Simulation summary

- ordered K0.5Rb1.5NiO2 in Amm2, -1.2% (001) biaxial strain: WC max. atomic spin moment ms 1.186 μB
- ZnMnF4 in P4/mmm: r2SCAN+rVV10 max. atomic spin moment ms 4.389 μB